Calculated properties

[a dielectric-dependent hybrid with spin–orbit coupling] YSc₀.₂₅In₀.₇₅O₃/NaTa₀.₇₅Sb₀.₂₅O₃ heterostructure, coherently strained to (001)-oriented Sr₀.₅Pb₀.₅TiO₃: ΔEv (YSc₀.₂₅In₀.₇₅O₃ relative to NaTa₀.₇₅Sb₀.₂₅O₃) = 0.778 eV, calculated Eg(YSc₀.₂₅In₀.₇₅O₃) = 5.51 eV, calculated Eg(NaTa₀.₇₅Sb₀.₂₅O₃) = 4.64 eV
[a dielectric-dependent hybrid with spin–orbit coupling] β-AlGaO₃/β-Al₁.₂₅Ga₀.₇₅O₃ heterostructure, coherently strained to (010)-oriented β-Ga₂O₃ (remark: this method failed a lab check: barrier for holes): ΔEv (β-AlGaO₃ relative to β-Al₁.₂₅Ga₀.₇₅O₃) = 0.0647 eV
[HSE06 with spin–orbit coupling] ZnO/Mg0.0625Cd0.1875Zn0.75O on ZnO(0001) (remark: this method failed a lab check: barrier for holes): ΔEv (ZnO relative to Mg₀.₀₆₂₅Cd₀.₁₈₇₅Zn₀.₇₅O) = 0.0206 eV
[a dielectric-dependent hybrid with spin–orbit coupling] β-Al0.25In0.25Ga1.5O3/β-Ga2O3 on β-Al0.25Ga1.75O3(−201) (remark: this method failed a lab check: barrier for holes): ΔEv (β-Al₀.₂₅In₀.₂₅Ga₁.₅O₃ relative to β-Ga₂O₃) = 0.125 eV
[a dielectric-dependent hybrid with spin–orbit coupling] PbSnO₃/Ba₀.₅Sr₀.₅HfO₃ heterostructure, coherently strained to (001)-oriented PbSnO₃: ΔEv (PbSnO₃ relative to Ba₀.₅Sr₀.₅HfO₃) = 0.965 eV, calculated Eg(PbSnO₃) = 3.00 eV, calculated Eg(Ba₀.₅Sr₀.₅HfO₃) = 6.01 eV
[a dielectric-dependent hybrid with spin–orbit coupling] SrTiO₃/SrGeO₃ heterostructure, coherently strained to (001)-oriented SrTiO₃: ΔEv (SrTiO₃ relative to SrGeO₃) = 0.143 eV, calculated Eg(SrTiO₃) = 3.45 eV, calculated Eg(SrGeO₃) = 2.21 eV
[a dielectric-dependent hybrid with spin–orbit coupling] β-Al₀.₂₅In₀.₂₅Ga₁.₅O₃/β-Al₀.₅In₀.₂₅Ga₁.₂₅O₃ heterostructure, coherently strained to (−201)-oriented β-Ga₂O₃ (remark: this method failed a lab check: barrier for holes): ΔEv (β-Al₀.₂₅In₀.₂₅Ga₁.₅O₃ relative to β-Al₀.₅In₀.₂₅Ga₁.₂₅O₃) = -0.0289 eV
[HSE06 with spin–orbit coupling] In₀.₁₈₇₅Al₀.₀₆₂₅Ga₀.₇₅N/In₀.₂₅Al₀.₁₈₇₅Ga₀.₅₆₂₅N heterostructure, coherently strained to (10−10)-oriented In₀.₃₇₅Ga₀.₆₂₅N (remark: this method failed a lab check: barrier for holes): ΔEv (In₀.₁₈₇₅Al₀.₀₆₂₅Ga₀.₇₅N relative to In₀.₂₅Al₀.₁₈₇₅Ga₀.₅₆₂₅N) = 0.0562 eV
[a dielectric-dependent hybrid with spin–orbit coupling] AgTaO₃/PbTiO₃ heterostructure, coherently strained to (001)-oriented PbTiO₃: ΔEv (AgTaO₃ relative to PbTiO₃) = -0.500 eV, calculated Eg(AgTaO₃) = 3.33 eV, calculated Eg(PbTiO₃) = 2.47 eV
[a dielectric-dependent hybrid with spin–orbit coupling] Sr₀.₅Pb₀.₅Hf₀.₅Sn₀.₅O₃/LaAl₀.₂₅Y₀.₇₅O₃ heterostructure, coherently strained to (001)-oriented Sr₀.₅Pb₀.₅Hf₀.₅Sn₀.₅O₃: ΔEv (Sr₀.₅Pb₀.₅Hf₀.₅Sn₀.₅O₃ relative to LaAl₀.₂₅Y₀.₇₅O₃) = 0.200 eV, calculated Eg(Sr₀.₅Pb₀.₅Hf₀.₅Sn₀.₅O₃) = 4.53 eV, calculated Eg(LaAl₀.₂₅Y₀.₇₅O₃) = 6.64 eV
[HSE06 with spin–orbit coupling] GaN/AlN on Al0.75Ga0.25N(0001) (remark: this method failed a lab check: barrier for holes): ΔEv (GaN relative to AlN) = 0.791 eV [measured: the interface of AlN with GaN: valence band offset = 0.7 eV (in size, (0001) face)]
[HSE06 with spin–orbit coupling] Al₀.₄₃₇₅Ga₀.₅₆₂₅N/In₀.₁₈₇₅Al₀.₃₁₂₅Ga₀.₅N heterostructure, coherently strained to (0001)-oriented GaN (remark: this method failed a lab check: barrier for holes): ΔEv (Al₀.₄₃₇₅Ga₀.₅₆₂₅N relative to In₀.₁₈₇₅Al₀.₃₁₂₅Ga₀.₅N) = -0.279 eV
[HSE06 with spin–orbit coupling] Cd₀.₀₆₂₅Mg₀.₉₃₇₅Se₀.₆₈₇₅Te₀.₃₁₂₅/AlSb heterostructure, coherently strained to (110)-oriented InAs: ΔEv (Cd₀.₀₆₂₅Mg₀.₉₃₇₅Se₀.₆₈₇₅Te₀.₃₁₂₅ relative to AlSb) = -1.70 eV, calculated Eg(Cd₀.₀₆₂₅Mg₀.₉₃₇₅Se₀.₆₈₇₅Te₀.₃₁₂₅) = 2.75 eV, calculated Eg(AlSb) = 1.36 eV
[HSE06 with spin–orbit coupling] AlN/In₀.₀₆₂₅Al₀.₉₃₇₅N heterostructure, coherently strained to (0001)-oriented AlN (remark: this method failed a lab check: barrier for holes): ΔEv (AlN relative to In₀.₀₆₂₅Al₀.₉₃₇₅N) = -0.159 eV
[HSE06 with spin–orbit coupling] Al0.1875Ga0.8125N/In0.125Al0.875N on Al0.1875Ga0.8125N(10−10) (remark: this method failed a lab check: barrier for holes): ΔEv (Al₀.₁₈₇₅Ga₀.₈₁₂₅N relative to In₀.₁₂₅Al₀.₈₇₅N) = 0.314 eV
[a dielectric-dependent hybrid with spin–orbit coupling] K₀.₅Na₀.₅TaO₃/Ba₀.₅Sr₀.₅GeO₃ heterostructure, coherently strained to (001)-oriented CaSnO₃: ΔEv (K₀.₅Na₀.₅TaO₃ relative to Ba₀.₅Sr₀.₅GeO₃) = -0.682 eV, calculated Eg(K₀.₅Na₀.₅TaO₃) = 3.92 eV, calculated Eg(Ba₀.₅Sr₀.₅GeO₃) = 0.999 eV